| compound | symmetry | case | functional | result |
|---|---|---|---|---|
| spinel hafnium(IV) nitride | - | - | DFT (PBE) | Voigt–Reuss–Hill shear modulus 95.00 GPa; E_Hill 249.3 GPa; C11 319.8 GPa; C12 171.9 GPa; C44 112.3 GPa |
| HfZr2WF12 | R-3m, no. 166 | uniaxially strained by +1.5% along [1-100] | r2SCAN+SOC | density of states N(E) averaged over approximately E_F ± 0.4 eV 0.490 states/eV per atom |